{"compound": "ThNI", "system": "2D slab", "method": "GGA-PBEsol", "ionization energy [eV]": 5.88}
{"compound": "SnZnSe2 (tin zinc selenide)", "system": "2D slab, isotropic in-plane strain of +3.6%", "method": "HSE06@PBE", "remark": "doubtful", "ionization energy [eV]": 5.91}
{"compound": "BiSb3SeTe5", "system": "2D slab, uniaxially strained in-plane by +4%, normal to a shortest lattice vector, remaining dimensions unchanged", "method": "r²SCAN", "remark": "doubtful", "ionization energy [eV]": 5.25}
{"compound": "ScAlCl6 (scandium aluminum chloride)", "system": "2D slab, isotropic in-plane strain of +3%", "method": "GGA-PBEsol", "ionization energy [eV]": 8.13}
{"compound": "Hg6TeS3Se2", "system": "2D slab, isotropic in-plane strain of +0.8%", "method": "GGA-PBEsol", "remark": "doubtful", "ionization energy [eV]": 5.25}
{"compound": "HfSn2S6 (hafnium tin sulfide)", "system": "2D slab, isotropic in-plane strain of +2.4%", "method": "SCAN", "ionization energy [eV]": 7.13}
{"compound": "SnS (tin sulfide)", "system": "2D slab", "method": "GGA-PBEsol", "ionization energy [eV]": 4.46}
{"compound": "SnTe (tin telluride)", "system": "2D slab", "method": "r²SCAN", "ionization energy [eV]": 4.18}
{"compound": "ScGeBiTe4", "system": "2D slab, isotropic in-plane strain of +1.5%", "method": "HSE", "remark": "doubtful", "ionization energy [eV]": 6.26}
{"compound": "HfS2 (hafnium sulfide)", "system": "2D slab", "method": "GGA-PBEsol", "ionization energy [eV]": 6.31}
{"compound": "SnMgSSe", "system": "2D slab, isotropic in-plane strain of +0.75%", "method": "r²SCAN", "remark": "doubtful", "ionization energy [eV]": 5.96}
{"compound": "PtSeTe", "system": "2D slab", "method": "r²SCAN", "ionization energy [eV]": 5.57}
{"compound": "BiSbSeTe2", "system": "2D slab", "method": "PBEsol+D3(BJ)", "remark": "doubtful", "ionization energy [eV]": 5.43}
{"compound": "Sb4SSeTe4", "system": "2D slab, uniaxial strain of -1% parallel to the shortest primitive vector", "method": "revTPSS", "remark": "doubtful", "ionization energy [eV]": 4.94}
{"compound": "HfSSe", "system": "sheet", "method": "LDA", "remark": "doubtful", "ionization energy [eV]": 6.61}
{"compound": "MgI2", "system": "sheet", "method": "HSE", "ionization energy [eV]": 7.13}
{"compound": "Sb2S3", "system": "2D slab", "method": "GGA-PBEsol", "ionization energy [eV]": 5.37}
{"compound": "GaB3N2P2", "system": "sheet, -1% uniaxial strain in its plane, at right angles to a shortest lattice vector", "method": "WC", "ionization energy [eV]": 5.24}
{"compound": "ordered W0.5Mo0.5O3", "system": "2D slab", "method": "HSE", "remark": "doubtful", "ionization energy [eV]": 9.29}
{"compound": "BiTeCl", "system": "sheet", "method": "LDA", "remark": "doubtful", "ionization energy [eV]": 6.04}
{"compound": "ZnCl2", "system": "sheet, -0.75% biaxial strain in its plane", "method": "GGA-PBEsol", "ionization energy [eV]": 7.67}
{"compound": "PbI2 (lead iodide)", "system": "2D slab, isotropic in-plane strain of -0.5%", "method": "GGA-PBEsol", "ionization energy [eV]": 6.29}
{"compound": "ordered MoS1.5Te0.5", "system": "2D slab", "method": "HSEsol", "remark": "doubtful", "ionization energy [eV]": 6.50}
{"compound": "VCl3 (vanadium chloride)", "system": "2D slab", "method": "HSEsol", "remark": "doubtful: this k-mesh is coarse for a metal", "ionization energy [eV]": 7.81}